Simulation summary

compound & space group & functional & remark & enthalpy of formation [eV atom⁻¹] & lab value \\
\hline
Cu$_{2}$ZnHfS$_{4}$ & I$\bar{4}$2m & rSCAN & doubtful: it includes the strain energy of another functional's geometry & -1.0 & - \\
Au$_{6}$BSn$_{2}$ & Fm$\bar{3}$m & HSE06 hybrid DFT & - & 0.2 & - \\
CsRbS2 & Imm2 & rMS-RPBEl & - & -0.9 & - \\
V$_{3}$S$_{2}$ & I4/mmm & r²SCAN+D3(BJ) & - & -0.9 & - \\
Ag$_{2}$CdSnS$_{4}$ & I$\bar{4}$2m & HSE06 hybrid DFT & - & -0.4 & Ag2CdSnS4 (phase not stated): formation enthalpy -383.3 kJ/mol (298 K) \\
NaAgC$_{2}$ & P4/mmm & optB86b-vdW & - & 0.4 & - \\
RuRhAu2 & I-4m2 & DFT-LDA & - & 0.3 & - \\
ScBiS3 & R3c & r2SCAN meta-GGA & - & -1.3 & - \\